DFT results

Task: estimate the DFT-LDA result for tetragonal ZrPdAg in I4mm.
Answer: density of states within about 0.2 eV of the Fermi energy 0.495 states/eV per atom and avg. Fermi velocity vF 4.370 10⁵ m/s

Q: What does HSE06 hybrid DFT give for Br at the Se position (BrSe) (site 2 of 2) in monoclinic Ca5MnSe6 in C2/m (1 in every 18 substituted)?
A: The calculated maximum gap around the Fermi energy is 2.716 eV, the calculated HOMO-LUMO gap is 0.000 eV, the cell spin magnetic moment is 14 μB and the largest on-site spin moment is 4.670 μB.

Q: What does DFT-LDA give for neutral interstitial H (H_i) in trigonal RbScS2O8 in P-3 (supercell size: 36 atoms)?
A: The cell spin magnetic moment is 1 μB and the largest on-site spin moment is 0.766 μB.

Task: estimate the r2SCAN meta-GGA result for a neutral vacancy on the C sublattice (VC) (site 2 of 3) in monoclinic ZrTi7C4 in Pm (supercell size: 36 atoms).
Answer: avg. 1NN radial relaxation around the defect (+ outward, − inward) 0.035 Å and largest displacement magnitude among host-lattice atoms 0.066 Å